First-principles data

compound	theory	unscreened intraband plasma energy [eV]	first (lowest) plasmon energy [eV]	percentage of solar radiation absorbed by an opaque slab [%]	visible light transmission (VLT) through a 10 nm film [%]	average interband ε₂ between 800 and 2500 nm
L21 Ru2MnSn	r²SCAN	3.74	21.14	47	22	24